r2SCAN+rVV10 gives a Zr atom (in C12H33N4Zr; bonded to 4 N, and to O of the surface) of reacted Zr(NEtMe)4 (turned into C12H33N4Zr (with H from the slab, on O)) on OH/NH-terminated β-Si3N4(0001) with 6.0 OH nm⁻² and 6.0 NH nm⁻² (coverage 0.67 per nm²) (remark: the surface is metastable, as it has a lower form; other products may be lower) a Zr-N bond length (min) of 2.04 Å, a d_max(Zr–N) of 2.40 Å, a Zr(adsorbate)-O(surface) bond distance of 2.23 Å and a height h above the top non-H atom of the adsorbate-free slab of 2.3 Å.

r2SCAN+rVV10 with HSE06 band edges gives Pt in an interstitial position (Pt_i) in 3R-MoS2 [R3m] (remark: a lower state may be missing; a further charge may be stable; a charge may not be stable) a maximum stable charge state of 1 e and a lowest stable charge state q of 0.00 e.

optB86b-vdW on r2SCAN geometries gives Zn_i diffusion in IrO2 [P42/mnm] (remark: not checked against measurements; a structure wasn't relaxed in its final electronic state) an E_m along [001] of 0.15 eV, an activation energy for migration in three dimensions of 2.18 eV and a highest saddle-point energy along the Zn diffusion path relative to bulk Zn of 2.31 eV.

r2SCAN+rVV10 on rev-vdW-DF2 geometries gives an ordered monolayer of the phosphonic acid C4H11O3P (R-PO(OH)2 → RPO3H* + ½ H2, R = butyl) on pristine NiAl(110) (4.33 molecules per nm², 1 per cell) (remark: not checked against measurements) a reaction energy per molecule relative to the uncoated surface and gas-phase molecules (negative = favorable) of -2.64 eV and a work function of the unfunctionalized surface of 4.90 eV.

harmonic transition-state theory on rev-vdW-DF2 gives the reaction O3* → O2* + O* on Ir(111) precovered with 7.8 CO per nm² (1.03 nm² cell) (remark: this method missed its lab check on clean surfaces' barriers; the layer rearranges into a higher form than its reference, and a lower one may exist; an adsorbed state may be short-lived; it may split as it lands; no saddle, as the path falls straight to the products) a log10(k_1/s⁻¹), forward step, T = 200 °C of 13.0, a log10(k_1/s⁻¹), forward step, T = 300 °C of 13.1 and a log10(k_1/s⁻¹), forward step, T = 400 °C of 13.1.

r2SCAN gives an In atom (bonded to 5 O; 3.31 Å from the defect) at an O vacancy (charge 0; the missing O was bonded to 2 In and 1 Ga; nearest metals In at 1.6 Å, Ga at 1.7 Å, In at 2.6 Å, In at 3.3 Å and In at 3.6 Å) in non-crystalline In-Ga oxide of metal composition In:Ga = 2:1 (remark: not checked against measurements; a learned potential made the glass; with the core hole its sign may differ) an initial-state In 1s core-level binding energy shift relative to the In average in the defect-free film of 0.00 eV and an initial-state In 1s core-level binding energy shift relative to the same atom in the defect-free structure of 0.09 eV.

r2SCAN+rVV10 predicts that the reaction Si2Cl6(g) → Si2Cl5* + Cl* (dissociative adsorption; Si2Cl5 goes to the Si rest atom and Cl to the Si adatom) at an adatom and the nearest rest atom (bare Si and bare Si) on clean Si(111)-2×2 with adatoms (1.54 nm² cell) has a bond distance of the new Si-Si bond in the product state of 2.36 Å and a Cl–Si distance for the bond formed in the reaction, in the product of 2.07 Å.

HSE06 on r2SCAN+rVV10 geometries predicts that barium and molybdenum co-doped HfO2, monoclinic P21/c polymorph, 6.25% and 6.25% of cation sites respectively (stress-free, one quasi-random Hf28Ba2Mo2O64 cell) (remark: not checked against measurements) has a ΔE_HOMO relative to the polar Pca2_1 phase, aligned at the anions of 0.01 eV and a conduction-band offset relative to the polar Pca21 phase (anion-aligned) of 0.17 eV.